SCAN+rVV10 predicts that HgHfN<sub>2</sub> (P3m1) has an E<sub>form</sub> of -0.71 eV atom⁻¹.
r2SCAN meta-GGA predicts that Ca<sub>2</sub>PdAu<sub>3</sub>In<sub>2</sub> (P3m1) (pressurized to 4 GPa) has an a-axis length of 4.634 Å, a lattice parameter c of 8.957 Å, a theoretical density of 10.04 g/cm³, a mean distance to the closest neighbouring atom of 2.832 Å, a shortest Ca–neighbor distance in the first coordination shell of 2.952 Å and a longest Ca–neighbour distance in the first coordination sphere of 3.480 Å.